DFT results

Al4Cu5Ni (space group #156)
functional: r²SCAN
remark: doubtful: the cells may be in different spin or electronic states, so their differences needn't come from the stated change
DOS near E_F (about ±0.4 eV): 0.463 states/eV per atom